Simulation summary

Within PBE0-D3(BJ)//ωB97X-D3(BJ), the gas-phase dissociative ionization e⁻ + acnac → CH3C(O)CHC(CH3)NCH2 + H⁺ + 2 e⁻ (parent molecule: the neutral radical of the 4-methylamino-3-penten-2-onato ligand) (remark: not checked against measurements) is found to have a reaction threshold energy from thermochemistry at 0 K of 15.66 eV.
An In atom (bonded to 5 O; 2.57 Å from the defect) at an O vacancy holding two H (charge +2; as one H on metal and a hydroxyl; the missing O was bonded to 3 Zn; nearest metals Zn at 1.8 Å, Zn at 2.2 Å, Zn at 2.5 Å, Zn at 3.2 Å and In at 3.7 Å) in amorphous phase of InGaZnO4 (270 K/ps quench) was studied in r²SCAN (remark: such values missed their lab check, which had only other elements; a learned potential made the glass), where its C_Q(¹¹⁵In) equals -193 MHz and its EFG tensor asymmetry equals 0.67.
Within B2GP-PLYP-D3(BJ)//ωB97X-D3(BJ), the gas-phase dissociative electron attachment e⁻ + Ge2 → Ge⁻ + Ge (parent molecule: digermanium) (remark: not checked against measurements; an atom's spin-orbit lowering may be too small) is found to have a reaction threshold energy from thermochemistry at 0 K of 1.65 eV.
Within harmonic transition-state theory on r2SCAN+rVV10//rev-vdW-DF2, the reaction Rh(acac)(cod)* → Rh(CH3C(O)CHC(CH2)O)(cod)* + H* on Rh(111) precovered with 5.7 NH per nm² (1.57 nm² cell, acac: acetylacetonate, cod: 1,5-cyclooctadiene) (remark: the same calculation in rev-vdW-DF2 missed its lab check on clean surfaces' barriers; any barrier to entering the layer is left out; the slab's lower magnetic state isn't used; may be too fast, as any rise to the separated fragments isn't counted) is found to have a log₁₀ of the reaction probability per gas-surface collision at 300 °C, without blocking by the layer of -0.7.
Within transition-state theory on r2SCAN+rVV10, the reaction [C2H3O2]* + Ru(EtCp)(dmpd) → dmpd* + [C2H3O2]Ru(EtCp)* (Ru(EtCp)(dmpd) = (2,4-dimethylpentadienyl)(ethylcyclopentadienyl)ruthenium) at a full inhibitor layer of acetic acid (bound by AcOH → C2H3O2* + ½ H2; 5.6 per nm²), less one molecule per cell, on TiN(100) (clean surface) (surface cell area 1.78 nm², p = 10 Pa) (remark: not checked against measurements; from a constrained structure, not a true saddle; the final products' energy is unknown; with estimated vibrations) is found to have a log10 of the net turnover frequency in s⁻¹ at 150 °C, neglecting competing reactions of -40.7, a log10 of the net turnover frequency in s⁻¹ at 250 °C, neglecting competing reactions of -33.2 and a log10 of the net turnover frequency in s⁻¹ at 350 °C, neglecting competing reactions of -28.1.
Within HISS, Cd on Si's site in alpha-quartz SiO2 [P3221] (net spin 1 μB at charge -1 and 0 μB at charge -2) (remark: such values missed their lab check) is found to have a vertical transition energy for radiative electron capture, initial charge state -1 of 3.32 eV, a vertical excitation energy from the defect level to the CBM, initial charge state -2 of 6.41 eV, an Eem for hole capture at q = -2 (vertical, if radiative) of 2.56 eV and an optical ionization energy (vertical) for hole detrapping from charge -1 of 5.65 eV.
a slab model of the orthorhombic Pca21 HfO2 (101) surface (free-standing, 12 cation layers) ([001] polar axis, 1×2 in-plane supercell, 1 extra O²⁻ on the positive surface and 1 missing from the negative surface per 73 Å²) was studied in one-shot HSE06 on r2SCAN+rVV10 orbitals and geometries (remark: not checked against measurements), where its surface energy σ (mean of both faces) equals 1.76 J/m^2, its energy difference E − Em (m: bulk monoclinic P21/c phase) equals 405.4 meV per cation, its polymorph energy of the bulk from which the slab was cut, measured from the monoclinic (P21/c) bulk equals 71.9 meV per cation, its surface charge-pair formation energy E_f with respect to the clean film (per pair, negative when favoured) equals -2.643 eV and its ionisation energy change ΔIE from the bare film (bulk band-edge reference, two-face average) equals 0.10 eV.
the protolytic elimination of HCl from PtCl2(CO)2 + HI to form PtClI(CO)2 in the gas phase was studied in PW6B95-D3(BJ)//ωB97X-D3(BJ) (remark: the same calculation in ωB97M-V missed its lab check on transition metals' reaction enthalpies), where its 298 K reaction enthalpy equals -39.6 kJ mol⁻¹.
Within PBEsol on r2SCAN geometries, dissolved Cu in MoN [Pnma] (rich limits set by the pure elements or spontaneous vacancies, ignoring other compounds) (remark: the same calculation in r2SCAN missed its lab check; the perfect host can distort, which makes this less sure; this route is in doubt) is found to have a Mo-rich equilibrium activation enthalpy of diffusion via V_Mo, with its most stable site as the zero of energy of 3.68 eV and an equilibrium activation energy for diffusion by the Mo vacancy mechanism, relative to its most stable site (N-rich limit) of 2.61 eV.
Within transition-state theory on rev-vdW-DF2//r2SCAN+rVV10, the reaction Ru(PhEt)(Et-chd) → Ru(PhEt)* + Et-chd* (Ru(PhEt)(Et-chd) = (1-ethyl-1,4-cyclohexadiene)(ethylbenzene)ruthenium) at a full inhibitor layer of aniline (bound by aniline → C6H6N* + ½ H2; 1.9 per nm²) on clean ruthenium (0001) surface (surface cell area 1.57 nm², p = 10 Pa) (remark: not checked against measurements; an unconfirmed saddle; the inhibitors move aside, over an unknown barrier; with estimated vibrations) is found to have a log10 of the forward rate constant from the adsorbed state (s⁻¹) at 250 °C of -6.5.
Interstitial Fe (Fe_i) in rutile SnO2 (q = +3, S = 5/2, n_def = 1×10²⁰ cm⁻³, without phonon–carrier scattering, orientational average) was studied in r2SCAN + T-matrix and Boltzmann transport (remark: this method missed its lab check on dopants that give free carriers; the defect's scattering is probably a little low; leaves out scattering by the defect's spin or reorientation), where its lattice thermal conductivity κL at room temperature with the defect modeled as a massless force-constant perturbation equals 26.0 W m-1 K-1.
scission of SiH2N(CH3)2* into SiHN(CH3)2* and H* on Si-terminated MnP-type RhSi(011) (cell axes ordered b < a < c) was studied in harmonic transition-state theory on r2SCAN+rVV10//rev-vdW-DF2 (remark: the same calculation in rev-vdW-DF2 missed its lab check on barriers), where its log10 of the forward rate constant in s⁻¹ at 200 °C equals 8.1, its log10 of the forward rate constant in s⁻¹ at 300 °C equals 9.1, its log10 of the forward rate constant in s⁻¹ at 400 °C equals 9.7 and its log10(k_rev/s⁻¹) at 300 °C, per site at unit coverages equals 9.4.
Interstitial As (As_i) in alpha-Al2O3 [R-3c] was studied in r2SCAN with HSE06 band edges (remark: a lower state may be missing; the host's gap may be too narrow), where its transition level ε(+1/−1) measured from the VBM equals 5.80 eV and its transition level ε(+1/−1) measured down from the CBM equals 2.30 eV.
the gas-phase oxidative addition Rh(CH2CHCH2)(CO)2 + H2O → RhH(CH2CHCH2)(OH)(CO)2 was studied in ωB97M-V//ωB97X-D3(BJ) (remark: this method missed its lab check on activation energies), where its singlet TS enthalpy relative to isolated reactants (T = 298 K) equals 175.9 kJ mol⁻¹.
The reaction O-H* + Hf(OtBu)4 → O-Hf(OtBu)3* + tBuOH (Hf(OtBu)4 = tetrakis(tert-butoxo)hafnium) on β-Si3N4(0001) slab carrying 6.0 OH and 6.0 NH surface groups per nm² (surface cell area 1.50 nm²) was studied in optB88-vdW//r2SCAN+rVV10 (remark: r2SCAN+rVV10 missed its lab check on barriers; the slab has a lower form), where its transition-state energy relative to the adsorbed state equals 0.42 eV and its apparent activation energy relative to the separated reactants equals -0.93 eV.
Within HSE06 on r2SCAN geometries, an O atom (bonded to 3 In and 1 Zn; 3.22 Å from the defect) at an O vacancy (charge 0; the missing O was bonded to 3 In and 1 Zn; nearest metals Zn at 1.7 Å, In at 2.1 Å, In at 2.1 Å, In at 2.6 Å and In at 3.5 Å) in amorphous InGaZnO_x (In/Ga/Zn molar ratio 2/1/1) (remark: such values missed their lab check; a learned potential made the glass) is found to have a ¹⁷O quadrupole coupling constant (C_Q) of 2.75 MHz.